Computed values

non-crystalline TiSi2O6, reaction Ti-O + H2O → Ti-OH + H-O of one molecule with one Ti-O bond, at one 1.81 Å bond picked as typical, with the attacked Ti bonded to 4 O, and the leaving O to 1 Si and 1 Ti at an angle of 155° to the bond, at the transition state by r2SCAN+rVV10 (remark: a learned potential made the glass; the attacked bond doesn't fully break) -> q_Bader(attacked Ti) 2.33 e, q_Bader(leaving O) -1.49 e, AIM charge on the oxygen atom from the reactant molecule -1.27 e, Bader charge of the transferred hydrogen 0.66 e
non-crystalline TiO2, reaction Ti-O + H2O → Ti-OH + H-O of one molecule with one Ti-O bond, at one 1.82 Å bond picked for a low product, with the attacked Ti bonded to 5 O, and the leaving O to 2 Ti at an angle of 146° to the bond, at the transition state by r2SCAN+rVV10 (remark: a learned potential made the glass; other bonds change too; the attacked bond doesn't fully break) -> q_Bader(attacked Ti) 2.28 e, q_Bader(leaving O) -1.24 e, AIM charge on the oxygen atom from the reactant molecule -1.27 e, Bader charge of the transferred hydrogen 0.61 e
non-crystalline SrTiO3, reaction Ti-O + H2O → Ti-OH + H-O of one molecule with one Ti-O bond, at one 1.8 Å bond picked for a low transition state, with the attacked Ti bonded to 5 O, and the leaving O to 1 Ti and 3 Sr at angles of 100°, 100° and 106° to the bond, before the molecule comes by r2SCAN+rVV10 (remark: a learned potential made the glass) -> q_Bader(attacked Ti) 2.22 e, q_Bader(leaving O) -1.27 e